the BeCl3Rb (0 1 0) surface (Cmc2_1, No. 36) (13.7 Å thick film) was studied in DFT-HSE06, where its EA equals 1.28 eV.
A neutral germanium-site vacancy (site 4 of 11) in Ge11Si4Sn (P1, No. 1) (pure-element reservoirs, 32-atom supercell) was studied in MACE-MPA-0 (machine-learned potential), where its defect formation energy equals 2.23 eV.